Calculated properties

[N12] Rb3CrS4 (I-43m): ΔHf = -0.82 eV/atom
[LDA] CI3F3Ge (C2/m) (remark: doubtful: it includes the strain energy of another functional's geometry): ΔHf = -1.14 eV/atom
[PBEsol] MgVF6 (Cm): ΔHf = -3.04 eV/atom
[MS2] RbMgAgTe2 (Cmme) (remark: doubtful: it includes the strain energy of another functional's geometry): ΔHf = -0.74 eV/atom
[MACE-MPA-0 (machine-learned potential)] B5AlSb3As3 (P3m1): ΔHf = 0.22 eV/atom
[RPA@r²SCAN] SrAg2S2 (P-3m1): ΔHf = -1.11 eV/atom
[GAM] Hg3Zn2Se5 (R3m): ΔHf = -0.23 eV/atom
[HSE06] Y3Sc3B2N8 (R3m): ΔHf = -0.87 eV/atom
[PBEsol] MgAu5Ag2 (I4/mmm): ΔHf = -0.24 eV/atom
[BLYP] MnFePtNi (Pmmm) (remark: doubtful: it includes the strain energy of another functional's geometry): ΔHf = -0.16 eV/atom
[BEEF-vdW] Sc6AsS4 (Cmcm) (remark: doubtful: it includes the strain energy of another functional's geometry): ΔHf = -1.63 eV/atom
[rev-vdW-DF2] Hf4MoIr3 (I4/mmm): ΔHf = -0.84 eV/atom
[LAK] Mo3Ag (Pm-3n) (remark: doubtful: it includes the strain energy of another functional's geometry): ΔHf = 0.56 eV/atom
[LDA] ScAl6GaN8 (P3m1): ΔHf = -1.57 eV/atom
[optB86b-vdW] La2CoPt3Ge4 (P-4m2), spins ferromagnetic (remark: doubtful: it includes the strain energy of another functional's geometry): ΔHf = -0.88 eV/atom
[PBEsol] Cr3Al2C2 (Cmmm) (remark: not the ground state): ΔHf = 0.22 eV/atom
[PET-OMAD-S (machine-learned potential)] PdTe (P63mc) (remark: doubtful: it relaxed to a cell whose proportions differ from the given one's by over 8%): ΔHf = -0.08 eV/atom; vs experiment: PdTe (P63/mmc): formation enthalpy -9 kcal/mol (298 K)
[PET-OMat-S (machine-learned potential)] RuPt4NiSi4 (Amm2): ΔHf = -0.56 eV/atom
[r²SCAN] Ni5Ge (Cmme), spins ferromagnetic: ΔHf = -0.13 eV/atom
[HSE06] YCu4Al2 (I4/mmm) (remark: doubtful: it includes the strain energy of another functional's geometry): ΔHf = -0.37 eV/atom
[r²SCAN+rVV10] Ge4TeF6 (R3): ΔHf = -1.72 eV/atom
[r²SCAN] MoRh8 (I4/mmm): ΔHf = -0.14 eV/atom
[PBEsol] Ga4BAs4Sb (R3m): ΔHf = -0.04 eV/atom
[r²SCAN] PdCoNiSi6 (Imm2): ΔHf = -0.33 eV/atom
[BEEF-vdW] Hf5ZrC4N2 (C2/m): ΔHf = -1.28 eV/atom
[r²SCAN] Ti3Pt2NiSi3 (Cc): ΔHf = -0.96 eV/atom
[r²SCAN] AgSeO2F (P21/m): ΔHf = -0.91 eV/atom
[PBEsol] Ag5FBr4 (I4/mmm): ΔHf = -0.44 eV/atom
[HSE06] HfPo (P63/mmc): ΔHf = -0.12 eV/atom
[MACE-MPA-0 (machine-learned potential)] Ba4IrO6 (R-3c): ΔHf = -2.25 eV/atom
[MS-PBEl] CdMg3Se4 (I-42m): ΔHf = -1.13 eV/atom
[r²SCAN] Rb2SnClBr5 (I4mm): ΔHf = -1.55 eV/atom